Se (Pm-3m, No. 221) was studied in WC, where its bulk modulus B equals 82 GPa. In the lab, Se (P3121) shows a bulk modulus of 8.3 GPa (298 K).

Within r2SCAN meta-GGA, HfPdGa (P-62m) is found to have a bulk modulus B of 158 GPa.

Ag3VSSe3 (R3m, No. 160) was studied in PET-OMat-S+D3(BJ) (machine-learned potential), where its bulk modulus B equals 24 GPa.

Within SevenNet-l3i5 (machine-learned potential), MgCd2Zn3Te6 (P3m1, No. 156) is found to have a bulk modulus B of 38 GPa.

Within r2SCAN meta-GGA, Ti8Mn3Ag (P4/mmm, No. 123) is found to have a bulk modulus B of 139 GPa.

Within r2SCAN meta-GGA, Hf4Fe3Ir (P4/mmm, No. 123) is found to have a bulk modulus B of 169 GPa.

Within MACE-MPA-0 (machine-learned potential), HfPdAu6 (C2) is found to have a bulk modulus B of 146 GPa.

CuHgInTe3 (Cm, No. 8) was studied in DFT-LDA, where its bulk modulus B equals 52 GPa.

Within MACE-MPA-0 (machine-learned potential), NbMoGa6 (P4/mmm, No. 123) (on the lattice of NbMoAl6) is found to have a bulk modulus B of 165 GPa.

Within HSE06 hybrid DFT, Zr4Si2CN (P-3m1) is found to have a bulk modulus B of 173 GPa.

Within PET-OMat-S (machine-learned potential), Rh3AgCu4 (P2/m, No. 10) is found to have a bulk modulus B of 166 GPa.

Within MACE-MPA-0 (machine-learned potential), Pt4CoRuCu8 (P2/m, No. 10) is found to have a bulk modulus B of 183 GPa.

Within DFT (PBEsol), Ag2SrO2 (P-3m1, No. 164) (on the lattice of Na2SrO2) is found to have a bulk modulus B of 110 GPa.

Within r2SCAN meta-GGA, Sn2ZrO4 (P4_2/mbc, No. 135) is found to have a bulk modulus B of 62 GPa.

Within MEAM (force field), Mn2FeCo (Imm2, No. 44) is found to have a bulk modulus B of 167 GPa.

YZr2Au3 (P4/mmm, No. 123) was studied in PET-OMAD-S (machine-learned potential), where its bulk modulus B equals 113 GPa.

Within HSE06+D3, GaSeS (P-1, No. 2) (remark: doubtful) is found to have a bulk modulus B of 18 GPa.

Within r2SCAN meta-GGA, In3GaN4 (I-42m, No. 121) is found to have a bulk modulus B of 151 GPa.

Fe5Pt4Ni (Pmmm, No. 47) was studied in MACE-MPA-0 (machine-learned potential), where its bulk modulus B equals 195 GPa.

Within PET-OMat-S (machine-learned potential), InAl2Ga2Sb5 (P1, No. 1) is found to have a bulk modulus B of 43 GPa.

Sc8SnPb3N2 (Amm2, No. 38) was studied in PET-OMat-S (machine-learned potential), where its bulk modulus B equals 77 GPa.

Ti2Cu3Ru (Cmmm, No. 65) was studied in r2SCAN meta-GGA, where its bulk modulus B equals 165 GPa.

CaRhIn2 (Cmcm, No. 63) was studied in SevenNet-l3i5 (machine-learned potential), where its bulk modulus B equals 66 GPa.

Ti4PdCu (P4/mmm, No. 123) (on the lattice of Zr4PdCu) was studied in DFT (PBEsol), where its bulk modulus B equals 44 GPa.

CaZnV2O7 (C2) was studied in PET-OMAD-S (machine-learned potential), where its bulk modulus B equals 88 GPa.

Within PET-OMat-S (machine-learned potential), Ti2CoAl (I4/mmm, No. 139) is found to have a bulk modulus B of 129 GPa.

Within DFT-LDA, MgNi2Al (P4/mmm, No. 123) is found to have a bulk modulus B of 134 GPa.

Within DFT (PBEsol), PdSi (C2/m, No. 12) is found to have a bulk modulus B of 166 GPa.

Within PET-OMat-S (machine-learned potential), MgHf2Ni9 (P4/mmm, No. 123) is found to have a bulk modulus B of 161 GPa.

Within DFT (PBEsol), HgCd3S4 (R3m, No. 160) is found to have a bulk modulus B of 61 GPa.

Within DFT (PBEsol), Ru2Pt4CoCu (C222) is found to have a bulk modulus B of 274 GPa.

Fr2AgCl6 (Fm-3m) was studied in PET-MAD-S 1.6 (machine-learned potential), where its bulk modulus B equals 26 GPa.